HISS predicts that a neutral Zr vacancy in Zr3PdNiCuAl3 in P-6 (27-atom cell) has an electronic density of states near the Fermi level (within about 0.4 eV) of 0.467 states/eV per atom.
PBEsol predicts that the (100) surface of BaMg2AgZn in I4mm (9.1 Å film) has an E_surf of 0.70 J m-2.
HSE06 gives the point defect Sr(Mg) in β-NaFeO2-type MgSiN2 (1/8 substitution) a lattice parameter a of 5.289 Å, a unit cell dimension b of 6.570 Å, a lattice constant c of 5.041 Å, an average distance from the impurity site to the 4 nearest atoms of 2.396 Å and a relative change in volume per atom of 3.584 %.
PET-OMat-S (machine-learned potential) gives Cu1 Ni1 in I41/amd an atomic volume of 11.2 Å^3/atom.